Computed values

Within transition-state theory on r2SCAN+rVV10, the reaction O-H* + Ru(tmm)(CO)3 → O-Ru(CO)3(tmm·H)* (Ru(tmm)(CO)3 = tricarbonyl(trimethylenemethane)ruthenium) at a full inhibitor layer of trimethoxy(propyl)silane (bound by Si(nPr)(OMe)3 + H* → SiC5H13O2* + CH4O; 2.8 per nm²) on a-SiO$_{2}$ slab with 4.1 surface OH per nm² (10 Pa gas pressure, 1.45 nm² cell) (remark: not checked against measurements; an upper limit; from a constrained structure, not a true saddle; one patch of a glass that a learned potential made; the slab has a lower form; the true top may be higher; with estimated vibrations) is found to have a log10 of the pre-exponential factor for the reaction from the adsorbed state in s⁻¹ at 250 °C of 11.9 and a base-10 logarithm of the unimolecular rate constant from the adsorbed state in s⁻¹ at 250 °C of -9.4.
Within transition-state theory on r2SCAN+rVV10, the reaction [C6H17N2Si]* + RuCp2 → C5H5* + [C6H17N2Si]Ru(C5H5)* (RuCp2 = bis(cyclopentadienyl)ruthenium) at a full inhibitor layer of bis(dimethylamino)dimethylsilane (bound by SiMe2(NMe2)2 → SiC6H17N2* + ½ H2; 1.9 per nm²), less one molecule per cell, on clean (0001) facet of Ru (10 Pa gas pressure, 1.57 nm² cell) (remark: not checked against measurements; from a constrained structure, not a true saddle; with estimated vibrations) is found to have a log10 of the pre-exponential factor for the reaction from the adsorbed state in s⁻¹ at 250 °C of 11.9 and a base-10 logarithm of the unimolecular rate constant from the adsorbed state in s⁻¹ at 250 °C of -1.3.
Within transition-state theory on r2SCAN+rVV10, the reaction [C4H10N]* + HfCp(NMe2)3 → NMe2* + [C4H10N]Hf(C5H5)(NMe2)2 (HfCp(NMe2)3 = (cyclopentadienyl)tris(dimethylamido)hafnium) at a full inhibitor layer of butylamine (bound by BuNH2 → C4H10N* + ½ H2; 6.1 per nm²), less one molecule per cell, on clean (110) facet of W (10 Pa gas pressure, 1.48 nm² cell) (remark: not checked against measurements; from a constrained structure, not a true saddle; with estimated vibrations) is found to have a log10 of the pre-exponential factor for the reaction from the adsorbed state in s⁻¹ at 250 °C of 8.2 and a base-10 logarithm of the unimolecular rate constant from the adsorbed state in s⁻¹ at 250 °C of -65.4.
The reaction [C5H7O2]* + HfCl4 → Cl* + [C5H7O2]HfCl3 at a full inhibitor layer of acetylacetone (enol) (bound by Hacac + NH2* → C5H7O2* + NH3; 3.4 per nm²) on amorphous Si$_{3}$N$_{4}$ film surface with NH$_{2}$ and NH site densities of 4.3 and 4.3 nm⁻², respectively (10 Pa gas pressure, 1.16 nm² cell) was studied in transition-state theory on r2SCAN+rVV10 (remark: not checked against measurements; its edge-sharing tetrahedra may be unusually reactive; one patch of a glass that a learned potential made; the slab has a lower form; with estimated vibrations), where its log10 of the pre-exponential factor for the reaction from the adsorbed state in s⁻¹ at 250 °C equals 13.1 and its base-10 logarithm of the unimolecular rate constant from the adsorbed state in s⁻¹ at 250 °C equals -18.2.